Formula & Space group & Theory & Result \\
\hline
K3ErOs2O9 & P-3m1 & r2SCAN & magnitude of the Os spin magnetic moment with spin-orbit coupling, excluding 4f moments 0.31 μ_B \\
rhombohedral Rb$_3$Pm$_3$PaS$_8$ & R-3m & r²SCAN+rVV10 & magnitude of the Pa spin magnetic moment with spin-orbit coupling, excluding 4f moments 0.87 μ_B; net non-4f spin moment including spin–orbit interaction 0.95 μB per formula unit \\
rhombohedral K3Nd3US8 & No. 166 & r²SCAN+rVV10 & magnitude of the U spin magnetic moment with spin-orbit coupling, excluding 4f moments 1.77 μ_B \\
monoclinic NaPr$_2$IrO$_6$ & P2$_1$/c & r2SCAN & magnitude of the Ir spin magnetic moment with spin-orbit coupling, excluding 4f moments 0.74 μ_B \\
monoclinic Cs2Pm2US6 & No. 12 & r²SCAN+rVV10 & magnitude of the U spin magnetic moment with spin-orbit coupling, excluding 4f moments 1.80 μ_B \\
cubic Ba$_2$PrOsO$_6$ & Fm-3m & r2SCAN & magnitude of the Os spin magnetic moment with spin-orbit coupling, excluding 4f moments 1.31 μ_B \\
monoclinic Ba$_2$SmUS$_6$ & P2$_1$/c & r²SCAN+rVV10 & magnitude of the U spin magnetic moment with spin-orbit coupling, excluding 4f moments 1.12 μ_B \\
triclinic Tm$_2$Cu(SO$_4$)$_2$(TeO$_3$)$_2$ & P-1 & r²SCAN+U & magnitude of the Cu spin magnetic moment with spin-orbit coupling, excluding 4f moments 0.75 μ_B \\